## C11H14N4O2 [P1]
r2SCAN+rVV10 results
mean atoms-in-molecules (AIM) charge on C: 0.33 e
mean atoms-in-molecules (AIM) charge on H: 0.13 e
mean atoms-in-molecules (AIM) charge on O: -1.09 e
mean atoms-in-molecules (AIM) charge on N: -0.81 e